Computed values

We ran hybrid DFT (HSE06) on N2Sr2Zn (110) (space group I4/mmm) (terminated by N2Sr2Zn over N2Sr2Zn, from the bulk band edges) and found that its valence band maximum below the vacuum level is 3.6 eV.

We ran r2SCAN+U+rVV10 on the (10-10) surface of CsNiBr3 (space group P63/mmc) (ending in Cs over Br) and found that its surface energy is 0.2 J/m2.

When TiTeSe (space group P3m1) is calculated with r2SCAN+rVV10, the formation energy from the elements is -1.1 eV atom⁻¹.

Experimentally, MoO3 (Pnma) has an electron affinity of 6.4 eV. When beta′-MoO3 (010) (terminated by 2 O over Mo2O3, from the bulk band edges) is calculated with hybrid DFT (HSE06), the CBM depth below vacuum is 5.9 eV.

When Ge migration by the interstitial mechanism in HfZrO4 (space group Pc) (ordered ferroelectric, charge +4) is calculated with hybrid DFT (HSE06), the E_mig along [1 0 0] is 2.40 eV.

When a fluorine dopant on an oxygen site (F_{O}) in O3ScY (space group Ibca) (site 16f at 0.11 0.15 0.87) is calculated with r2SCAN with HSE06 band edges, the unpaired electron count at charge +1 is 0.00, the unpaired electron count at charge 0 is 1 and the unpaired electron count at charge -1 is 0.00.

We ran DFT (r2SCAN) on α-CoSn3 (110) (terminated by half a layer of Sn over half a layer of Sn and Sn) and found that its displacement of surface tin atoms away from the middle of the slab is -0.29 Å.

We ran DFT (r2SCAN) on Ge and Si on each other's sites in Ge3SiO8 (space group P3221) (charge: 0) and found that its energy cost of swapping two nearby atoms is 0.01 eV.

When Al2N2O3SiSr (001) (space group P2_12_12_1) (terminated by O over SrAlO, from the bulk band edges) is calculated with hybrid DFT (HSE06), the valence band maximum below the vacuum level is 5.9 eV.

We ran r2SCAN+rVV10 on the (021) surface of In2Te (space group Cmcm) (ending in In over In and Te) and found that its surface energy is 0.4 J/m2.

We ran r2SCAN+rVV10 on the (100) surface of In4Se (space group I4/m) (ending in half a plane of Se over In) and found that its E_vac − EF is 4.3 eV.

When LiAu2F8 (space group C2/m) is calculated with r2SCAN+rVV10, the energy cost of exfoliation per unit area (ΔE_exf) is 30.8 meV/Å^2, the E_exf is 80 meV atom⁻¹, the monolayer E_vac − E_VBM is 8.55 eV and the monolayer electron affinity χ is 8.33 eV.

We ran DFT (r2SCAN) on Ba2N3V (021) (space group Cmce) (terminated by Ba over N, Ba, N, V, N and BaN2) and found that its lowest empty surface level below the bottom of the conduction band is 0.40 eV and its scalar surface stress ½ Tr f (positive if tensile) is 1.2 N/m.

We ran PBE0 on the carbon-hafnium pair (C_{O}–Hf_{In}) in bixbyite In2O3 (space group Ia-3) (remark: the host may rearrange around C_O–Hf_In(+5); C_O–Hf_In(+5) may not be converged; the host may rearrange around C_O(+4)) and found that its binding energy for (C_{O}–Hf_{In})^{5+} formed from C_{O}^{4+} + Hf_{In}^{+} (energy released on pairing) is -1.71 eV.

We ran r2SCAN with HSE06 band edges on interstitial zinc (Zn_{i}) in ordered inverse spinel O4TiZn2 (remark: further charges may be stable) and found that its unpaired electron count at charge +2 is 0.00 and its unpaired electron count at charge +1 is 1.

We ran DFT (r2SCAN) on As7Ni12Y2 (10-10) (space group P-6) (terminated by NiAs over Ni) and found that its E_vac − EF is 4.8 eV.